According to r²SCAN, a vacancy on the Al sublattice in gold dialuminide in Fm-3m, no. 225 has a relaxation volume in a 192-site supercell of -2.9 Å3 and a separation between the vacancy center and the closest gold atom of 2.61 Å.

According to HISS + transition-state theory with r2SCAN prefactors, two hydrogen atoms substituting for one oxygen atom in a low-density amorphous InGaZnO4 model (5.53 g/cm³) (mean over sites) (remark: a learned potential made the glass; not checked against measurements) has a log10 of the lowest-barrier hop rate per second, two H on metals → one H on metal + hydroxyl, charge 0, 100 °C of -11.6, a log10 of the lowest-barrier hop rate per second, two H on metals → one H on metal + hydroxyl, charge 0, 250 °C of -4.6 and a log10 of the lowest-barrier hop rate per second, two H on metals → one H on metal + hydroxyl, charge 0, 400 °C of -0.5.

According to HISS, a vacancy–Cl defect pair (V_C–Cl_C) in 4H-carborundum (on the hexagonal site of C and the hexagonal site of C, net spin 0 μB at charge +1 and 1 μB at charge 0) (remark: this method missed its lab check) has a charge-state transition level (+/0) referenced to the VBM of 2.94 eV and a charge-state transition level (+/0) under the CBM of 0.74 eV.

At the r²SCAN level, intergranular diffusion of Ge along the Σ5 (310)[001] symmetrical tilt boundary in fcc Au (remark: this method missed its lab check; may depend on the cell's width) shows an E_a along [001], with any defect formation energy included of 0.57 eV, an activation energy difference relative to bulk diffusion, along the easiest direction of -0.09 eV and an activation energy of the triple product sδD_gb minus that of bulk diffusion (easiest direction) of -0.73 eV.

According to harmonic transition-state theory on optB88-vdW//rev-vdW-DF2, breakdown of CH3C already adsorbed on iridium (111) into CH3* and adsorbed C (remark: the same calculation in rev-vdW-DF2 missed its lab check on barriers) has a lg(k_fwd/s⁻¹) at 200 °C of -5.6, a lg(k_fwd/s⁻¹) at 300 °C of -2.3, a lg(k_fwd/s⁻¹) at 400 °C of 0.1 and a log10 of the reverse rate coefficient in s⁻¹ per surface site at 300 °C, for unit coverages of the reacting species of 5.0.

At the HSE06 level, a Hf interstitial defect in diamond-cubic germanium in Fd-3m, no. 227 (in the lowest form on its migration path) (remark: the same calculation in r2SCAN missed its lab check) shows a lowest principal elastic dipole moment at charge +2 and E_F = E_v (positive sign: defect expands the lattice) of 9.2 eV, a middle eigenvalue of the elastic dipole tensor, charge state +2, E_F at the valence band maximum (positive for lattice expansion) of 9.2 eV and a P_max(q = +2, E_F = E_VBM), largest eigenvalue of the elastic dipole tensor (positive = expansion) of 12.2 eV.

According to RPBE on r2SCAN+rVV10 geometries, a wurtzite Zn0.67Mg0.33O(0001) film sandwiched between Nb-terminated NbN(111) electrodes under short-circuit conditions (8 cation planes thick, ordered alloy with zigzag chains of the rarer cation, rock-salt NbN strained to fit the film, single domain) (remark: not checked against measurements; an interface reacted; carriers spilled into the film in r2SCAN+rVV10, so barriers and fields reflect a pinned band edge, not the interface) has an E_⊥ in the film (normal to the film plane, negative if opposing P) of -3.8 MV/cm.

According to LAK on r2SCAN geometries, an O atom (bonded to 2 Ga and 1 Zn at 1.82 to 1.95 Å) in non-crystalline Ga-Zn oxide of metal composition Ga:Zn = 2:1 (defect-free, quenched sample 1) (remark: such values missed their lab check; a learned potential made the glass) has a nuclear quadrupole coupling constant C_Q of ¹⁷O of 4.04 MHz.

According to RPBE + Boltzmann transport with electron-phonon scattering, Heusler Ni2ZrIn in Fm-3m, no. 225 (remark: the same calculation in r2SCAN missed its lab check) has a resistivity due to electron-phonon scattering at 295 K of 45.7 μΩ cm and an EMFP at 295 K (ρλ product / phonon-limited resistivity) of 2.37 nm.

According to r2SCAN ΔSCF on r2SCAN+rVV10 geometries, a surface Al atom (bonded to 3 N, and to F of the adsorbate; 0.1 Å above the adsorbate-free surface's top heavy atom) beside reacted CF2 (split into CF (on Al and N) and F (on Al)) on bare AlN(10-10) (coverage 1.08 per nm²) (remark: its lab check passed, but had no case like this; its calibration, in a metal, may not carry over; other products may be lower) has an Al 2p3/2 binding energy (referenced to the vacuum level of the adsorbate-free surface, calibrated to one measured line) of 78.40 eV.

According to LAK on r2SCAN geometries, a Zn atom (bonded to 5 O at 1.99 to 2.49 Å) in amorphous In-Ga-Zn-O (In:Ga:Zn = 2:1:3) (defect-free, quenched sample 1) (remark: such values missed their lab check; a learned potential made the glass) has an electric quadrupole interaction constant C_Q(⁶⁷Zn) of -20.7 MHz.

At the ωB97M-V//ωB97X-D3(BJ) level, the gas-phase dissociative ionization e⁻ + GeMe3(SiMe3) → GeMe3 + SiMe3⁺ + 2 e⁻ (remark: not checked against measurements) shows a 0 K thermochemical threshold energy of 9.33 eV.

According to HSE06, He migration by the interstitial mechanism in C in Fd-3m (path: the lowest for long-range travel, charge 0) has a migration energy barrier of 2.33 eV.

At the r2SCAN+rVV10//rev-vdW-DF2 level, the reaction Ti(NH3)Br* → Ti(HBr)(NH2)* on N/Ti-terminated TiN(100) (remark: the same calculation in rev-vdW-DF2 missed its lab check; a lower path, on which other bonds change too, may exist) shows an intrinsic activation energy of the surface step, from the adsorbed reactant of 2.63 eV.

According to r2SCAN + T-matrix and Boltzmann transport, Mo on B's site in BN in F-43m (charge +1, 2 unpaired electrons, no free-carrier scattering, 1e20 defects/cm³) (remark: this method missed its lab check on dopants that give free carriers; the defect's scattering is probably a little low; leaves out scattering by the defect's spin or reorientation) has a κ_L reduction at 300 K of 62 % and an increase in inverse thermal conductivity at 300 K of 2.0 m K/kW.

According to r2SCAN+rVV10 on rev-vdW-DF2 geometries, an ordered monolayer of the sulfonic acid C8H18O3S (R-SO3H → RSO3* + H*, R = octyl, H* on a surface anion) on clean monoclinic HfO2(001) (3.79 molecules per nm², 1 per cell) (remark: not checked against measurements) has a reaction energy per molecule relative to the uncoated surface and gas-phase molecules (negative = favorable) of -3.80 eV.

According to ωB97M-V/SMD//B3LYP-D4 with 12 explicit outer waters, the monocation [Cu(CHO2)(H2O)5]⁺ in water solution (octahedral, doublet, ligand bound by 1 carboxyl O; ligand, in any protonation state: formate) has a total IAO charge on the outer water molecules of 0.32 e.

According to ωB97M-V/SMD//B3LYP-D4, the aqueous cleavage of the Si-Si bond of SiF-Si at a corner of a ten-atom cage cut from silicon and capped with H, as on a (111) face (a cluster model of silicon) by water (3 further explicit waters, in pure water, associative path) (remark: this method missed its lab check) has a Gibbs energy change ΔG for forming the prereaction complex from the separated reactants at 25 °C of 23.0 kJ/mol, a relative Gibbs energy of TS1 (Si-O formation, 25 °C, separated reactants taken as zero) of 78.9 kJ/mol, a Gibbs free energy of the intermediate (adduct) relative to the separated reactants at 25 °C of 68.9 kJ/mol, a ΔG‡ of TS2 for Si–Si scission with 2 H transfers at 25 °C, measured from the separated reactants of 101.6 kJ/mol and a relative free energy of the product complex (PC) at 25 °C, with the sum of the isolated reactants set to zero of -58.7 kJ/mol.

According to rev-vdW-DF2, an antiparallel bilayer of PtSe2 on HfSe2 in AbC BaC stacking (sites lettered from the bottom, anions in capitals, strained to a common lattice) (remark: not checked against measurements) has a calculated bandgap energy of 0.41 eV.

At the HSE06 on r2SCAN geometries level, an O atom (bonded to 2 In and 2 Zn; to 2 In and 1 Zn without the defect; 3.08 Å from the defect) at interstitial H (charge -1; as H on metal; nearest metals In at 2.0 Å, In at 2.0 Å, In at 2.3 Å, Zn at 3.0 Å and Zn at 3.0 Å) in amorphous In-Ga-Zn oxide (In:Ga:Zn = 4:2:3) (remark: such values missed their lab check; a learned potential made the glass; usually not the lowest form at this charge; includes a lasting rearrangement of the glass) shows a nuclear quadrupole coupling constant C_Q of ¹⁷O of 3.15 MHz.

According to r2SCAN on r2SCAN+rVV10 geometries, one HCl molecule in amorphous C96H54 (a-C:H, [H] = 36 at.%) (remark: not checked against measurements; the glass is a bond-switching model; for the intact gas, which may also react with the glass; in some cells a lower path may be missing) has a permeation energy barrier ΔE_perm (top of the easiest pathway through the glass, with the free gas as zero), median value for 5 cells of 2.52 eV and a median migration energy E_m of 5 model cells (deepest site to the peak of the lowest-barrier path across the glass) of 2.47 eV.

According to r²SCAN, a freestanding 0.72 nm thick membrane with (100) surface orientation, made of nickel monoaluminide in Pm-3m, no. 221 (5 atomic layers, both faces Al-terminated, with 6.1 F atoms/nm² adsorbed in an ordered layer on the top face) (remark: not checked against measurements) has a fluorine adsorption energy ΔE_ads per adatom (referenced to ½ F2, negative if favorable, without zero-point correction) of -4.97 eV.

At the LAK on r2SCAN geometries level, an O atom (bonded to 1 In and 2 Ga at 1.84 to 2.08 Å) in non-crystalline In-Ga oxide of metal composition In:Ga = 3:1 (defect-free, quenched sample 2) (remark: such values missed their lab check; a learned potential made the glass) shows a nuclear quadrupole coupling constant C_Q of ¹⁷O of 5.20 MHz.

At the r2SCAN+rVV10 level, halite-type Al0.67Sc0.33N with gadolinium replacing 16.7% of the host cations (stress-free, one quasi-random Al24Sc16Gd8N48 cell) shows a V per cation of 21.46 Å3.